First-principles data

HfSiO4 [I41/amd], Pb on Hf's site
functional: HSE06
dNN(Pb–O) at q = 0: 2.16 Å
displacement of Pb from the lattice site in charge state 0: 0.00 Å
dNN(Pb–O) at q = -1: 2.24 Å
displacement of Pb from the lattice site in charge state -1: 0.00 Å
dNN(Pb–O) at q = -2: 2.32 Å
displacement of Pb from the lattice site in charge state -2: 0.00 Å